{"compound": "HfZrNi4", "space_group": "P-3m1", "method": "MACE-MPA-0 (machine-learned potential)", "G_VRH [GPa]": 62.76, "VRH Young's modulus [GPa]": 167.2, "single-crystal elastic constant C11 [GPa]": 261.9, "single-crystal elastic constant C12 [GPa]": 113.8, "single-crystal elastic constant C13 [GPa]": 115.7, "single-crystal elastic constant C33 [GPa]": 275.7}